First-principles data

CsRbAuP (space group Ama2), (0 1 0) surface plane, 7.6 Å thick film by DFT (PBEsol) → work function φ 1.7 eV
Sc5SnBi4 (space group I4/m), (0 0 1) surface plane, 8.9 Å thick film by hybrid DFT (HSE06) → work function φ 4.6 eV
InAl8 (space group I4/mmm), (1 0 0) surface plane, 13.2 Å thick film by DFT (PBEsol) → work function φ 4.2 eV
SrNiCu2 (space group R3m), (11-20) surface, 8.2 Å film by AM05 → work function φ 2.8 eV
Hf6Sb2As (space group P-62m), (10-10) surface plane, 19.4 Å thick film by r²SCAN+SOC → work function φ 4.0 eV
URuB4 (space group Cmmm), (0 1 0) surface plane, 9.3 Å thick film by LDA+SOC → work function φ 3.5 eV
LaZnAl (space group Pnma), (0 0 1) surface plane, 11.2 Å thick film by r²SCAN+SOC → work function φ 2.8 eV
HfTi3Cu2 (space group P4mm), (1 1 0) surface plane, 8.4 Å thick film by DFT (r2SCAN) → work function φ 4.0 eV